When gaseous Cr(mmp)3 (mmp: 1-methoxy-2-methyl-2-propoxo) is calculated with PBE0-D3(BJ), the closest Cr-O separation between the central atom and its ligands is 1.872 Å, the longest Cr-O bond length, centre to ligand is 2.176 Å, the intrinsic atomic orbital partial charge on the central chromium is 1.46 e and the QTAIM atomic charge q(Cr) at the central atom is 1.89 e.